Simulation summary

Fe₂PtNi in R3m, No. 160
functional: EAM (force field)
minimum optical phonon frequency ω_min at the Γ point (imaginary modes negative): 60.02 cm^-1

Pb₂LaIrO₆ in R3̄, No. 148
functional: MACE-MPA-0 (machine-learned potential)
minimum optical phonon frequency ω_min at the Γ point (imaginary modes negative): 47.86 cm^-1

L12-ordered Au₃Cu, under uniaxial strain of +2% in the [001] direction, other dimensions fixed
functional: PBEsol
minimum optical phonon frequency ω_min at the Γ point (imaginary modes negative): 80.04 cm^-1

Cu₃TeS₃Cl in R3m, No. 160, biaxial ε_∥ = +1.6%, (0001) plane
functional: SevenNet-0 (machine-learned potential)
minimum optical phonon frequency ω_min at the Γ point (imaginary modes negative): 38.19 cm^-1

Ga₃Se₂S in Cm, No. 8
functional: PET-OMat-S+D3(BJ) (machine-learned potential)
minimum optical phonon frequency ω_min at the Γ point (imaginary modes negative): 56.08 cm^-1

Cd3Se2Te in Cmc21, -3.6% uniaxial strain along [100]
functional: PBEsol
minimum optical phonon frequency ω_min at the Γ point (imaginary modes negative): 29.25 cm^-1

delta′-NbN, uniaxial strain ε = +0.8% along [0001]
functional: PBEsol
minimum optical phonon frequency ω_min at the Γ point (imaginary modes negative): 176.2 cm^-1

KLiSnN2 in P-4m2
functional: PET-OMat-S (machine-learned potential)
minimum optical phonon frequency ω_min at the Γ point (imaginary modes negative): 87.06 cm^-1

Cd₂PI in R3m, No. 160, biaxial ε_∥ = -0.5%, (0001) plane
functional: PBE+D3(BJ)
minimum optical phonon frequency ω_min at the Γ point (imaginary modes negative): 32.96 cm^-1

zinc-blende CdSe in F4̄3m, No. 216, (001)-plane biaxial strain: +2%, cell clamped out of plane
functional: PBEsol
minimum optical phonon frequency ω_min at the Γ point (imaginary modes negative): 153.9 cm^-1

MnPdNiGe in F-43m
functional: PET-OMat-S (machine-learned potential)
minimum optical phonon frequency ω_min at the Γ point (imaginary modes negative): 106.3 cm^-1

tetragonal SrTiO3 in I4/mcm, -1% uniaxial strain along [001]
functional: rigid-ion Morse (force field)
remark: doubtful: the result may have an error that comes from the set-up or the analysis
minimum optical phonon frequency ω_min at the Γ point (imaginary modes negative): 170.2 cm^-1